formula	space group	system	method	remark	γ_surf [J m⁻²]
intermetallic La6IrSn2(10-10)	P-62m	14.7 Å thick	HSE06	doubtful: it includes the strain energy of another functional's geometry	0.8
CdAlSbS	R3m	(11-20) surface, 8.5 Å film	PET-OMat-S (machine-learned potential)	-	0.4
CaAgGe2 (calcium silver germanide)	P2_1/m	(010) surface plane, 8.5 Å thick	LDA	-	0.9
HgSbAs(11-20)	R3m	5.8 Å thick	TM	doubtful: it includes the strain energy of another functional's geometry	0.4